Computed values

| Formula | Case | Theory | Remark | Result |
|---|---|---|---|---|
| GeH(GeH$_{3}$)$_{2}$–OH + H$_{3}$PO$_{4}$ reaction in water (Ge–O cleavage, cluster model of Ge) | explicit solvation by 3 further H2O, 1 mol dm⁻³ etchant, by an associative mechanism | ωB97M-V/C-PCM//B3LYP-D4 | this method missed its lab check | Gibbs energy of the reactant complex relative to the separated reactants (25 °C) 19.0 kJ/mol; Gibbs energy of the intermediate relative to the separated reactants (adduct, 25 °C) 4.2 kJ/mol; Gibbs energy of the product complex relative to the separated reactants (25 °C) 0.3 kJ/mol |
| Si–O bond cleavage in Si(OSiH$_{3}$)$_{2}$F-OSiH$_{3}$ (a cluster model of SiO$_{2}$) by NH$_{3}$ in aqueous solution | explicit solvation by 3 further H2O, 1 mol dm⁻³ etchant, by an associative mechanism | r2SCAN-D4/SMD//B3LYP-D4 | this method missed its lab check | Gibbs energy of the reactant complex relative to the separated reactants (25 °C) 32.5 kJ/mol; Gibbs energy of the first transition state relative to the separated reactants (Si-N forms, 25 °C) 59.7 kJ/mol; Gibbs energy of the first intermediate relative to the separated reactants (adduct, 25 °C) 25.7 kJ/mol; Gibbs energy of the second transition state relative to the separated reactants (Si-O forms, 25 °C) 58.8 kJ/mol; Gibbs energy of the second intermediate relative to the separated reactants (adduct, 25 °C) 42.2 kJ/mol; Gibbs energy of the third transition state relative to the separated reactants (3 H transfers, 25 °C) 63.6 kJ/mol |
| H$_{2}$SO$_{4}$-promoted Si–N hydrolysis of the silicon nitride model cluster Si(OH)$_{3}$-N(SiH$_{3}$)$_{2}$ in water | microsolvated by 3 additional H2O, c(preassociated etchant) = 1 mol/L, associative path | PBE0-D3(BJ)/SMD//B3LYP-D4 | this method missed its lab check | Gibbs energy of the reactant complex relative to the separated reactants (25 °C) 9.2 kJ/mol; Gibbs energy of the first transition state relative to the separated reactants (Si-O forms, 25 °C) 55.4 kJ/mol; Gibbs energy of the first intermediate relative to the separated reactants (adduct, 25 °C) 41.8 kJ/mol; Gibbs energy of the second transition state relative to the separated reactants (H transfer, 25 °C) 46.9 kJ/mol; Gibbs energy of the second intermediate relative to the separated reactants (adduct, 25 °C) 49.0 kJ/mol; Gibbs energy of the third transition state relative to the separated reactants (Si-N breaks, 25 °C) 51.0 kJ/mol |
| the aqueous cleavage of the Si-O bond of Si(OSiH3)3-OH (a cluster model of SiO2) by NH2OH (by its O) | 3 further explicit waters, etchant at 1 mol/L, associative path | ωB97M-V/C-PCM//B3LYP-D4 | this method missed its lab check | Gibbs energy of the reactant complex relative to the separated reactants (25 °C) 33.8 kJ/mol; Gibbs energy of the first transition state relative to the separated reactants (Si-O forms, 25 °C) 57.4 kJ/mol; Gibbs energy of the first intermediate relative to the separated reactants (adduct, 25 °C) 39.6 kJ/mol; Gibbs energy of the second intermediate relative to the separated reactants (adduct, 25 °C) 75.9 kJ/mol; Gibbs energy of the third transition state relative to the separated reactants (Si-O breaks, 25 °C) 82.0 kJ/mol; Gibbs energy of the product complex relative to the separated reactants (25 °C) 43.5 kJ/mol |
| neutral aqueous hydrolysis of Ti(OH)$_{2}$F–OTi(OH)$_{3}$ (a cluster mimicking TiO$_{2}$) at the Ti–O bond | extra explicit H2O: 3, medium: pure water, reaction: hydrolysis | ωB97M-V/SMD//B3LYP-D4 | this method missed its lab check; includes the metal's uptake of water; the metal may hold too few waters; forms with a further bridge, which can be much lower, were left out | Gibbs energy of the reactant complex relative to the separated reactants (25 °C) -2.4 kJ/mol; Gibbs energy of the transition state relative to the separated reactants (Ti-O breaks, 25 °C) 39.4 kJ/mol; Gibbs energy of the product complex relative to the separated reactants (25 °C) 32.3 kJ/mol |
| oxidation of the Si–Si bond in the silicon cluster model SiH(SiH$_{3}$)F–SiH$_{3}$ by aqueous peracetic acid | 3 extra explicit H2O, [etchant] = 1 M, multistep oxidation pathway | ωB97M-V/SMD//B3LYP-D4 | this method missed its lab check | Gibbs energy of the reactant complex relative to the separated reactants (25 °C) 19.7 kJ/mol; Gibbs energy of the first transition state relative to the separated reactants (Si-O forms and 2 H transfers, 25 °C) 40.5 kJ/mol; Gibbs energy of the intermediate relative to the separated reactants (adduct, 25 °C) 37.3 kJ/mol; Gibbs energy of the second transition state relative to the separated reactants (Si-O forms, Si-Si breaks, O-O breaks and 2 H transfers, 25 °C) 76.3 kJ/mol; Gibbs energy of the product complex relative to the separated reactants (25 °C) -511.9 kJ/mol |
| aqueous cleavage of the Si-C bond of Si(OH)3-C2H5 (a cluster model of a low-k film, as made or after a plasma) by HF | explicit solvation by 3 further H2O, 1 mol dm⁻³ etchant, by an associative mechanism | LC-ωPBE-D3(BJ)/SMD//B3LYP-D4 | this method missed its lab check | Gibbs energy of the reactant complex relative to the separated reactants (25 °C) 24.4 kJ/mol; Gibbs energy of the first transition state relative to the separated reactants (Si-F forms and H transfer, 25 °C) 80.3 kJ/mol; Gibbs energy of the intermediate relative to the separated reactants (adduct, 25 °C) 66.8 kJ/mol; Gibbs energy of the second transition state relative to the separated reactants (Si-C breaks and H transfer, 25 °C) 165.6 kJ/mol; Gibbs energy of the product complex relative to the separated reactants (25 °C) -92.7 kJ/mol |
| the aqueous cleavage of the Si-N bond of Si(NHSiH3)3-NH2 (a cluster model of silicon nitride) by HCl | 3 further explicit waters, etchant at 1 mol/L, its parts already together, associative path | r2SCAN-D4/SMD//B3LYP-D4 | this method missed its lab check | Gibbs energy of the reactant complex relative to the separated reactants (25 °C) -31.3 kJ/mol; Gibbs energy of the first transition state relative to the separated reactants (Si-Cl forms, 25 °C) 19.2 kJ/mol; Gibbs energy of the intermediate relative to the separated reactants (adduct, 25 °C) 5.8 kJ/mol; Gibbs energy of the second transition state relative to the separated reactants (Si-N breaks, 25 °C) 30.7 kJ/mol; Gibbs energy of the product complex relative to the separated reactants (25 °C) 3.9 kJ/mol |
| neutral aqueous hydrolysis of In(OH)$_{2}$(H$_{2}$O)–PH$_{2}$ (a cluster mimicking InP) at the In–P bond | extra explicit H2O: 3, medium: pure water, reaction: hydrolysis | ωB97M-V/C-PCM//B3LYP-D4 | this method missed its lab check; includes the metal's uptake of water; the metal may hold too few waters | Gibbs energy of the reactant complex relative to the separated reactants (25 °C) -9.6 kJ/mol; Gibbs energy of the first transition state relative to the separated reactants (H transfer, 25 °C) 81.1 kJ/mol; Gibbs energy of the intermediate relative to the separated reactants (with the bond whole and no new group other than water on the metal, 25 °C) 20.6 kJ/mol; Gibbs energy of the product complex relative to the separated reactants (25 °C) 27.6 kJ/mol |
| aqueous-phase Si–N bond scission by HF + H$_{3}$O⁺ in the SiCN model cluster Si(NH$_{2}$)$_{3}$-N(CH$_{3}$)$_{2}$ | microsolvated by 3 additional H2O, c(preassociated etchant) = 1 mol/L, associative path | r2SCAN-D4/SMD//B3LYP-D4 | this method missed its lab check | Gibbs energy of the reactant complex relative to the separated reactants (25 °C) -60.4 kJ/mol; Gibbs energy of the first transition state relative to the separated reactants (Si-F forms, 25 °C) -49.4 kJ/mol; Gibbs energy of the intermediate relative to the separated reactants (adduct, 25 °C) -136.2 kJ/mol; Gibbs energy of the second transition state relative to the separated reactants (Si-N breaks, 25 °C) -88.5 kJ/mol; Gibbs energy of the product complex relative to the separated reactants (25 °C) -221.1 kJ/mol |
| reaction of HF with the Si native oxide cluster model Si(OSiH$_{3}$)(SiH$_{3}$)$_{2}$-H in water, breaking the Si–H bond | explicit solvation by 3 further H2O, 1 mol dm⁻³ etchant, by an associative mechanism | r2SCAN-D4/SMD//B3LYP-D4 | this method missed its lab check | Gibbs energy of the reactant complex relative to the separated reactants (25 °C) 30.7 kJ/mol; Gibbs energy of the first transition state relative to the separated reactants (Si-F forms and 2 H transfers, 25 °C) 47.2 kJ/mol; Gibbs energy of the intermediate relative to the separated reactants (adduct, 25 °C) 43.4 kJ/mol; Gibbs energy of the second transition state relative to the separated reactants (Si-H breaks and H transfer, 25 °C) 57.1 kJ/mol; Gibbs energy of the product complex relative to the separated reactants (25 °C) -49.2 kJ/mol |
| Ge–Si bond oxidation in Ge(SiH$_{3}$)(OH)$_{2}$-SiH$_{3}$ (SiGe cluster model) by aqueous H$_{2}$SO$_{5}$ | nonconcerted oxidation, 3 additional explicit H₂O, 1 M preformed etchant complex | ωB97M-V/SMD//B3LYP-D4 | this method missed its lab check | Gibbs energy of the reactant complex relative to the separated reactants (25 °C) 6.5 kJ/mol; Gibbs energy of the first transition state relative to the separated reactants (Ge-O forms and H transfer, 25 °C) 37.7 kJ/mol; Gibbs energy of the intermediate relative to the separated reactants (adduct, 25 °C) 10.2 kJ/mol; Gibbs energy of the second transition state relative to the separated reactants (Si-O forms, Ge-Si breaks, O-O breaks and H transfer, 25 °C) 94.3 kJ/mol; Gibbs energy of the product complex relative to the separated reactants (25 °C) -458.1 kJ/mol |
| aqueous cleavage of the Sb-O bond of Sb(OH)2-OSb(OH)2 (a cluster model of the native oxide of a III-V compound of Sb) by OH⁻ | explicit solvation by 3 further H2O, 1 mol dm⁻³ etchant, by an associative mechanism | ωB97M-V/C-PCM//B3LYP-D4 | this method missed its lab check | Gibbs energy of the reactant complex relative to the separated reactants (25 °C) -9.5 kJ/mol; Gibbs energy of the first transition state relative to the separated reactants (Sb-O forms and H transfer, 25 °C) 5.1 kJ/mol; Gibbs energy of the intermediate relative to the separated reactants (adduct, 25 °C) -14.2 kJ/mol; Gibbs energy of the second transition state relative to the separated reactants (Sb-O forms and Sb-O breaks, 25 °C) 15.4 kJ/mol; Gibbs energy of the product complex relative to the separated reactants (25 °C) 2.4 kJ/mol |
| oxidative attack of aqueous ClO⁻ on the Si–Ge bond of the Si(GeH$_{3}$)(OH)$_{2}$–GeH$_{3}$ cluster model of SiGe | 3 extra explicit H2O, [etchant] = 1 M, multistep oxidation pathway | ωB97M-V/C-PCM//B3LYP-D4 | this method missed its lab check | Gibbs energy of the reactant complex relative to the separated reactants (25 °C) 10.9 kJ/mol; Gibbs energy of the intermediate relative to the separated reactants (adduct, 25 °C) 25.1 kJ/mol; Gibbs energy of the second transition state relative to the separated reactants (Ge-O forms, Si-Ge breaks and O-Cl breaks, 25 °C) 38.5 kJ/mol; Gibbs energy of the product complex relative to the separated reactants (25 °C) -447.8 kJ/mol |
| aqueous cleavage of the B-O bond of [B(OH)3-OSiH3]⁻ (a cluster model of borosilicate glass) by acid hydrolysis with H3O⁺ | with 3 extra water molecules treated explicitly, 1 mol L⁻¹ etchant, via a dissociative pathway | LC-ωPBE-D3(BJ)/SMD//B3LYP-D4 | this method missed its lab check | Gibbs energy of the reactant complex relative to the separated reactants (25 °C) -17.3 kJ/mol; Gibbs energy of the first transition state relative to the separated reactants (B-O breaks, 25 °C) 10.2 kJ/mol; Gibbs energy of the intermediate relative to the separated reactants (with the bond broken and nothing in its place, 25 °C) -28.5 kJ/mol; Gibbs energy of the second transition state relative to the separated reactants (B-O forms, 25 °C) 4.1 kJ/mol; Gibbs energy of the product complex relative to the separated reactants (25 °C) -4.2 kJ/mol |
| the aqueous cleavage of the Si-O bond of Si(OSiH3)3-OH (a cluster model of SiO2) by H2PO4⁻ | 3 further explicit waters, etchant at 1 mol/L, associative path | PBE0-D3(BJ)/SMD//B3LYP-D4 | this method missed its lab check | Gibbs energy of the reactant complex relative to the separated reactants (25 °C) 9.7 kJ/mol; Gibbs energy of the first transition state relative to the separated reactants (Si-O forms, 25 °C) 51.4 kJ/mol; Gibbs energy of the intermediate relative to the separated reactants (adduct, 25 °C) 37.5 kJ/mol; Gibbs energy of the second transition state relative to the separated reactants (Si-O breaks and H transfer, 25 °C) 48.9 kJ/mol; Gibbs energy of the product complex relative to the separated reactants (25 °C) 9.2 kJ/mol |
| Si–Si backbond rupture by HF in an aqueous medium at a Si(100) site modeled as SiH(OH)-Si on an edge of a Si10 cage with H termination | explicit solvation by 3 further H2O, 1 mol dm⁻³ etchant, by an associative mechanism | ωB97M-V/SMD//B3LYP-D4 | this method missed its lab check | Gibbs energy of the reactant complex relative to the separated reactants (25 °C) 17.2 kJ/mol; Gibbs energy of the first intermediate relative to the separated reactants (adduct, 25 °C) 53.7 kJ/mol; Gibbs energy of the second transition state relative to the separated reactants (Si-Si breaks, 25 °C) 66.6 kJ/mol; Gibbs energy of the second intermediate relative to the separated reactants (with the bond broken and a new group on the center, 25 °C) 57.5 kJ/mol; Gibbs energy of the third transition state relative to the separated reactants (2 H transfers, 25 °C) 60.4 kJ/mol; Gibbs energy of the product complex relative to the separated reactants (25 °C) -72.7 kJ/mol |
| Si-N bond breaking in silicon nitride (modeled by the cluster Si(NH$_{2}$)$_{3}$-NHSiH$_{3}$) by an aqueous HF/HOAc etchant | microsolvated by 3 additional H2O, c(preassociated etchant) = 1 mol/L, associative path | ωB97M-V/SMD//B3LYP-D4 | this method missed its lab check | Gibbs energy of the reactant complex relative to the separated reactants (25 °C) -13.1 kJ/mol; Gibbs energy of the first transition state relative to the separated reactants (Si-F forms, 25 °C) -1.7 kJ/mol; Gibbs energy of the first intermediate relative to the separated reactants (adduct, 25 °C) -57.1 kJ/mol; Gibbs energy of the second transition state relative to the separated reactants (H transfer, 25 °C) -38.6 kJ/mol; Gibbs energy of the second intermediate relative to the separated reactants (adduct, 25 °C) -48.6 kJ/mol; Gibbs energy of the third transition state relative to the separated reactants (Si-N breaks, 25 °C) -27.2 kJ/mol |
| oxidation of the Si–Si bond in the silicon cluster model SiH$_{2}$(OH)–SiH$_{2}$F by aqueous peracetic acid | 3 extra explicit H2O, [etchant] = 1 M, multistep oxidation pathway | r2SCAN-D4/SMD//B3LYP-D4 | this method missed its lab check | Gibbs energy of the reactant complex relative to the separated reactants (25 °C) 10.2 kJ/mol; Gibbs energy of the intermediate relative to the separated reactants (with the bond whole, 25 °C) 21.6 kJ/mol; Gibbs energy of the second transition state relative to the separated reactants (Si-O forms, Si-Si breaks and O-O breaks, 25 °C) 21.8 kJ/mol; Gibbs energy of the product complex relative to the separated reactants (25 °C) -547.8 kJ/mol |
| the aqueous cleavage of the Si-N bond of Si(OH)3-NHSiH3 (a cluster model of silicon nitride) by HF | 3 further explicit waters, etchant at 1 mol/L, associative path | ωB97M-V/SMD//B3LYP-D4 | this method missed its lab check | Gibbs energy of the reactant complex relative to the separated reactants (25 °C) 20.1 kJ/mol; Gibbs energy of the first transition state relative to the separated reactants (Si-F forms, 25 °C) 46.3 kJ/mol; Gibbs energy of the intermediate relative to the separated reactants (adduct, 25 °C) -13.7 kJ/mol; Gibbs energy of the second transition state relative to the separated reactants (Si-N breaks, 25 °C) -5.7 kJ/mol; Gibbs energy of the product complex relative to the separated reactants (25 °C) -36.4 kJ/mol |
| aqueous-phase reaction of F⁻ with SiH$_{2}$(OH)-Si(OH)$_{3}$ (Si cluster model) that breaks the Si-Si bond | explicit solvation by 3 further H2O, 1 mol dm⁻³ etchant, by an associative mechanism | LC-ωPBE-D3(BJ)/SMD//B3LYP-D4 | this method missed its lab check | Gibbs energy of the reactant complex relative to the separated reactants (25 °C) 12.5 kJ/mol; Gibbs energy of the first intermediate relative to the separated reactants (adduct, 25 °C) 28.0 kJ/mol; Gibbs energy of the second transition state relative to the separated reactants (Si-Si breaks, 25 °C) 99.5 kJ/mol; Gibbs energy of the second intermediate relative to the separated reactants (with the bond broken and a new group on the center, 25 °C) 94.2 kJ/mol; Gibbs energy of the third transition state relative to the separated reactants (2 H transfers, 25 °C) 89.3 kJ/mol; Gibbs energy of the product complex relative to the separated reactants (25 °C) -87.2 kJ/mol |
| Si(CH$_{3}$)(OH)$_{2}$-OSiH$_{3}$ + H2O reaction (aqueous, NH$_{3}$-assisted, Si-O cleavage, low-k OSG cluster model) | explicit solvation by 3 further H2O, 1 mol dm⁻³ etchant, by an associative mechanism | PBE0-D3(BJ)/SMD//B3LYP-D4 | this method missed its lab check | Gibbs energy of the reactant complex relative to the separated reactants (25 °C) 9.3 kJ/mol; Gibbs energy of the first transition state relative to the separated reactants (Si-O forms and H transfer, 25 °C) 60.6 kJ/mol; Gibbs energy of the intermediate relative to the separated reactants (adduct, 25 °C) 61.7 kJ/mol; Gibbs energy of the second transition state relative to the separated reactants (Si-O breaks, 25 °C) 67.1 kJ/mol; Gibbs energy of the product complex relative to the separated reactants (25 °C) 15.0 kJ/mol |
| oxidative reaction of H$_{2}$SO$_{5}$ with the Si–H bond of the silicon model cluster SiH(SiH$_{3}$)$_{2}$–H in aqueous medium | +3 explicit H2O, [preassociated etchant] = 1 M, one-step oxidation | r2SCAN-D4/SMD//B3LYP-D4 | this method missed its lab check | Gibbs energy of the reactant complex relative to the separated reactants (25 °C) 34.2 kJ/mol; Gibbs energy of the transition state relative to the separated reactants (Si-O forms, H-O forms, Si-H breaks, O-O breaks and H transfer, 25 °C) 80.5 kJ/mol; Gibbs energy of the product complex relative to the separated reactants (25 °C) -385.9 kJ/mol |
| the aqueous cleavage of the Si-Si bond of SiF-Si under the dimer of a nine-atom cage cut from Si(100) and capped with H (a cluster model of silicon) by HF2⁻ | 3 further explicit waters, etchant at 1 mol/L, associative path | PBE0-D3(BJ)/SMD//B3LYP-D4 | this method missed its lab check | Gibbs energy of the reactant complex relative to the separated reactants (25 °C) 28.3 kJ/mol; Gibbs energy of the first transition state relative to the separated reactants (Si-F forms, 25 °C) 52.2 kJ/mol; Gibbs energy of the first intermediate relative to the separated reactants (adduct, 25 °C) 35.8 kJ/mol; Gibbs energy of the second intermediate relative to the separated reactants (with the bond broken and a new group on the center, 25 °C) 71.3 kJ/mol; Gibbs energy of the third intermediate relative to the separated reactants (with the bond broken and a new group on the center, 25 °C) 66.8 kJ/mol; Gibbs energy of the product complex relative to the separated reactants (25 °C) -62.5 kJ/mol |